Simulation summary

Crystal, Symmetry, System, experiment, Method, Remark, Result
Cu2ZnPbSe4, I-42m, -, -, DFT (r2SCAN), -, density ρ 6.210 g/cc; mean distance to the closest neighbouring atom 2.456 angstrom; lattice parameter a 5.787 angstrom; c-axis lattice parameter 11.43 angstrom; average distance from the Pb site to its 4 nearest neighbors 2.731 angstrom
BaPbGa2Al2Se8, P422, -, -, hybrid DFT (HSE06), -, density ρ 4.970 g/cc; mean distance to the closest neighbouring atom 2.534 angstrom; lattice parameter a 7.915 angstrom; c-axis lattice parameter 6.239 angstrom; mean interatomic distance between lead and its 8 nearest neighbouring atoms 3.281 angstrom; mean interatomic distance between barium and its 8 nearest neighbouring atoms 3.380 angstrom
TaZr4Zn3, P4/mmm, -, -, DFT (PBEsol), -, density ρ 8.367 g/cc; mean distance to the closest neighbouring atom 2.875 angstrom; lattice parameter a 3.344 angstrom; c-axis lattice parameter 13.17 angstrom; average distance from the Ta site to its 12 nearest neighbors 3.052 angstrom
CrSe, P63/mmc, -, "density = 6.1 g/cm³ (hexagonal, 298 K), a = 3.67, c = 6.01 Å (B8)", DFT (PBEsol), not the ground state, density ρ 6.416 g/cc; mean distance to the closest neighbouring atom 2.569 angstrom; lattice parameter a 3.669 angstrom; c-axis lattice parameter 5.816 angstrom; average distance from the Cr site to its 6 nearest neighbors 2.569 angstrom
zinc blende BeTe, -, uniaxially strained by -1.5% along [110], "unstrained BeTe (zincblende, F-43m): density = 5.09 g/cm³ (calculated density)", DFT (r2SCAN), -, density ρ 5.044 g/cc; mean distance to the closest neighbouring atom 2.438 angstrom; shortest bond length from Be to its first coordination sphere 2.438 angstrom; d_max from Be to its first coordination shell 2.451 angstrom; average strain perpendicular to the loading direction 0.296 %
Ge5S2SeTe2, C2/m, -, -, DFT (r2SCAN), -, density ρ 5.508 g/cc; mean distance to the closest neighbouring atom 2.748 angstrom; lattice parameter a 13.33 angstrom; b lattice parameter 4.019 angstrom; c-axis lattice parameter 9.817 angstrom; β (conventional cell) 119.2 deg
CdAs2, P-3m1, -, "CdAs2 (tetragonal, I4122): density = 5.8 g/cm³", DFT (PBEsol), -, density ρ 6.827 g/cc; mean distance to the closest neighbouring atom 2.692 angstrom; lattice parameter a 3.723 angstrom; c-axis lattice parameter 5.315 angstrom; average distance from the Cd site to its 6 nearest neighbors 2.890 angstrom
Li2Ni3Si, R-3m, -, -, DFT (r2SCAN), -, density ρ 4.987 g/cc; mean distance to the closest neighbouring atom 2.413 angstrom; lattice parameter a 4.795 angstrom; c-axis lattice parameter 10.94 angstrom; average distance from the Li site to its 16 nearest neighbors 2.779 angstrom
LiAlO2, I-42d, -, LiAlO2 (phase not stated): density = 2.55 g/cm³, DFT (r2SCAN), -, density ρ 2.720 g/cc; mean distance to the closest neighbouring atom 1.822 angstrom; lattice parameter a 4.398 angstrom; c-axis lattice parameter 8.323 angstrom; average distance from the O site to its 4 nearest neighbors 1.877 angstrom
Ta3MoAu2, Amm2, -, -, DFT (r2SCAN), -, density ρ 16.63 g/cc; mean distance to the closest neighbouring atom 2.793 angstrom; lattice parameter a 3.519 angstrom; b lattice parameter 4.351 angstrom; c-axis lattice parameter 13.47 angstrom; mean interatomic distance between tantalum and its 12 nearest neighbouring atoms 2.923 angstrom
La6InSn3, Pmm2, -, -, DFT (PBEsol), -, density ρ 7.002 g/cc; mean distance to the closest neighbouring atom 3.180 angstrom; lattice parameter a 5.040 angstrom; b lattice parameter 8.407 angstrom; c-axis lattice parameter 7.301 angstrom; average distance from the Sn site to its 9 nearest neighbors 3.305 angstrom
antifluorite K2Te, -, uniaxially strained by +4.5% along [001], "unstrained K2Te (fluorite, Fm-3m): density = 2.51 g/cm³ (X-ray)", hybrid DFT (HSE06), -, density ρ 2.431 g/cc; mean distance to the closest neighbouring atom 3.577 angstrom; shortest bond length from K to its first coordination sphere 3.577 angstrom; d_max from K to its first coordination shell 3.577 angstrom; average strain perpendicular to the loading direction -1.148 %
RuPt3, Pmmm, -, -, DFT (r2SCAN), -, density ρ 19.17 g/cc; mean distance to the closest neighbouring atom 2.710 angstrom; lattice parameter a 2.760 angstrom; b lattice parameter 3.892 angstrom; c-axis lattice parameter 5.534 angstrom; average distance from the Pt site to its 12 nearest neighbors 2.765 angstrom
Sc2Ru3Ir, R-3m, -, -, DFT (PBEsol), -, density ρ 10.14 g/cc; mean distance to the closest neighbouring atom 2.697 angstrom; lattice parameter a 5.076 angstrom; c-axis lattice parameter 12.89 angstrom; average distance from the Ru site to its 6 nearest neighbors 2.559 angstrom
MgHgCdS3, Imm2, -, -, DFT (r2SCAN), -, density ρ 4.869 g/cc; mean distance to the closest neighbouring atom 2.502 angstrom; lattice parameter a 4.130 angstrom; b lattice parameter 4.132 angstrom; c-axis lattice parameter 17.33 angstrom; average distance from the Cd site to its 4 nearest neighbors 2.543 angstrom
CsCuCdS2, Cmme, -, -, DFT (r2SCAN), -, density ρ 4.535 g/cc; mean distance to the closest neighbouring atom 2.514 angstrom; lattice parameter a 6.570 angstrom; b lattice parameter 14.32 angstrom; c-axis lattice parameter 5.806 angstrom; average first-shell bond length around the S site 2.142 angstrom